| formula | case | theory | remark | initial-state contribution to the Zn 1s binding energy shift from the average over Zn atoms in the defect-free film [eV] | initial-state Zn 1s core-level shift (CLS) from the same atom's binding energy in the pristine structure [eV] |
|---|---|---|---|---|---|
| amorphous ternary oxide containing gallium and zinc in a mole ratio of 1 to 2 | Zn atom (bonded to 4 O; 2.54 Å from the defect) at interstitial H (charge -1; as a hydroxyl; nearest metals Zn at 2.2 Å, Zn at 2.4 Å, Zn at 2.4 Å, Zn at 2.5 Å and Zn at 2.6 Å) | r2SCAN | not checked against measurements; a learned potential made the glass; metals trap two of the electrons, and in HSE06 such forms are almost never as stable as charge +1; includes a lasting rearrangement of the glass; without the cell's charged background, about 0.2 eV higher per unit of positive charge; with the core hole its sign may differ | 0.05 | -0.14 |